Compound & Symmetry & Method & Result \\
\hline
In2Pd2Sc & R-3m & r2SCAN & electric field gradient Vzz at Sc 2.76 ×10²¹ V/m²; asymmetry parameter of the electric field gradient at Sc 0.00; abs(CQ) for Sc 14.7 MHz; maximum scandium nuclear quadrupole resonance (NQR) frequency 3.14 MHz; electric field gradient Vzz at Pd -2.33 ×10²¹ V/m²; asymmetry parameter of the electric field gradient at Pd 0.00 \\
Ca3Zn2Al9 & Immm & r2SCAN & mean atomic volume 20 Å³ per atom \\